First-principles data

GaB₃N₃As (Cm), at 3 GPa by DFT-LDA → mean atomic volume 10.9 Å3/atom
Ruddlesden-Popper Sr₂ZrO₄, -3% biaxial strain in the (001) plane by DFT (r2SCAN) → mean atomic volume 14.9 Å3/atom